{"compound": "bare Ru(0001)", "system": "inhibitor layer of butanoic acid (bound by nPrCOOH → C4H7O2* + ½ H2), 1.57 nm² cell, 0.6 molecules per nm²", "method": "r2SCAN+rVV10", "mean surface-adsorbate O-Ru bond length [Å]": 2.08, "mean q_B of the largest adsorbed fragment of each molecule [e]": -0.60, "change in the surface-normal dipole moment per cell compared with the uninhibited surface, positive if its positive end is on the vacuum side [e Å]": 0.45}